At the HSE06 level, the (001) surface of MnAu5Cu6 (Immm) (17.8 Å film) shows a magnetic moment of 0.38 μ_B/atom.
According to mTASK, a CoIrScSn(110) slab (#216) (8.9 Å slab) has a magnetic moment of 0.30 μ_B/atom.
According to PBEsol, an Au3V(0001) slab (#194) (9.2 Å slab) (remark: not the ground state) has a magnetic moment of 0.73 μ_B/atom.
At the r²SCAN level, the (100) surface of Nb2Fe (I4/mmm) (6.2 Å film) shows a magnetic moment of 0.67 μ_B/atom.